- Mg7Ni2Cu2 [#12]: DFT (r2SCAN) Mg–Ni nearest-neighbor distance 2.59 angstrom, Mg–Cu nearest-neighbor distance 2.63 angstrom
- CaLa2Se4 [#10]: r2SCAN+rVV10 Ca–Se nearest-neighbor distance 2.96 angstrom, La–Se nearest-neighbor distance 2.98 angstrom